Simulation summary

MnRh2Ga (Fm-3m), (110) face, thickness t = 10.6 Å by HSE06 → calculated bandgap energy 0.00 eV
Heusler ZrNi2Ga (Fm-3m), (110) face, thickness t = 4.3 Å by BEEF-vdW → D(E) averaged from about 0.2 eV below to about 0.2 eV above EF 1.031 states/eV per atom
Zr2AuB2 (Cmmm) by PET-MAD-S 1.6 (machine-learned potential) → formation energy -0.82 eV per atom
Hf4SnGe (P4/mcc), (101) face, thickness t = 8.4 Å by PBEsol → D(E) averaged from about 0.2 eV below to about 0.2 eV above EF 0.755 states/eV per atom
CdGe2O5 (P-1), substitutional Au on the Cd site, 1/4 substitution by r2SCAN+rVV10 → calculated widest gap in the density of states around EF 1.078 eV, calculated ε(lowest unoccupied) − ε(highest occupied) 1.078 eV
K3AlO3 (C2/m), substitutional Ge on the Al site, 1/4 substitution by r²SCAN → energy of substitution 4.50 eV
Cu7Zn (Fm-3m), substitutional Au on the Zn site, 1/4 substitution by r2SCAN+SOC (remark: doubtful) → energy of substitution 0.15 eV
WMo6 (I4/mmm), (101) surface, 9.3 Å film by HISS (remark: doubtful: it includes the strain energy of another functional's geometry) → specific surface energy 4.01 J m⁻²